Calculated properties

Compound	Symmetry	Theory	Bare plasma frequency ωpl [eV]	RMS Fermi velocity [×10⁵ m/s]	Resistivity–mean free path product (ρλ) [×10⁻¹⁶ Ω m²]	ωp,min [eV]	Largest principal plasma frequency [eV]	ρ0λ along the best axis [×10⁻¹⁶ Ω m²]
Y2Ru5SiB2	P4/mbm, #127	DFT (r2SCAN)	3.56	3.06	13.9	2.85	4.68	9.59